At the PBE level, TlAg6Se3 [P63/m] shows a magnetic moment per atom of 0.00 Bohr magnetons per atom. At the r2SCANh level, SrMgTiO4 [#82] shows a magnetic moment per atom of 0.00 Bohr magnetons per atom. According to r2SCAN, SmZnSi [#194] (remark: 4f moments left out) has a magnetic moment per atom of 0.00 Bohr magnetons per atom. At the r2SCAN+rVV10 level, Rb4SnCl6 [#167] shows a magnetic moment per atom of 0.00 Bohr magnetons per atom. At the r2SCAN level, Pb2YAgSe4 [C2/m] shows a magnetic moment per atom of 0.00 Bohr magnetons per atom. According to r2SCAN, La2RhO4 [Cmce] (remark: the magnetic order is undecided) has a magnetic moment per atom of 0.14 Bohr magnetons per atom. At the r2SCAN level, La2Cu5Zn12 [R-3m] shows a magnetic moment per atom of 0.00 Bohr magnetons per atom. At the r2SCAN level, LiCrHfO4 [#74] shows a magnetic moment per atom of 0.00 Bohr magnetons per atom. According to r2SCAN+U, CrCl [#129] has a magnetic moment per atom of 0.00 Bohr magnetons per atom. According to r2SCAN, Ce6CoSi3 [#71] has a magnetic moment per atom of 0.51 Bohr magnetons per atom. According to PBE, cubic Sr2NiIrO6 has a magnetic moment per atom of 0.50 Bohr magnetons per atom. At the r2SCAN+rVV10 level, LiPb2O2Br [#8] shows a magnetic moment per atom of 0.00 Bohr magnetons per atom. According to r2SCAN+rVV10, RbOCN (rubidium cyanate) [#40] has a magnetic moment per atom of 0.00 Bohr magnetons per atom. At the r2SCAN level, V4Al [I4/mmm] shows a magnetic moment per atom of 0.00 Bohr magnetons per atom. According to r2SCAN, La2Ni3As4 [P-4m2] has a magnetic moment per atom of 0.00 Bohr magnetons per atom. According to r2SCAN, Ti4NbAlTe2 [#12] has a magnetic moment per atom of 0.00 Bohr magnetons per atom. According to r2SCAN, MnCr3S6 [R3] has a magnetic moment per atom of 1.30 Bohr magnetons per atom. At the r2SCAN+rVV10 level, CrOF [I41md] shows a magnetic moment per atom of 0.00 Bohr magnetons per atom. At the PBE level, La3Cr2N6 [#139] shows a magnetic moment per atom of 0.00 Bohr magnetons per atom. At the r2SCAN level, Fe2GaGe2 [#12] shows a magnetic moment per atom of 0.00 Bohr magnetons per atom. According to r2SCAN+rVV10, YSc6NCl12 [#148] has a magnetic moment per atom of 0.00 Bohr magnetons per atom. According to r2SCAN+rVV10, K2ThP2 [#164] has a magnetic moment per atom of 0.00 Bohr magnetons per atom. According to r2SCAN, CuPd2VS4 [P-42m] has a magnetic moment per atom of 0.00 Bohr magnetons per atom. At the r2SCANh level, Sr2NbO3N [Aem2] shows a magnetic moment per atom of 0.00 Bohr magnetons per atom.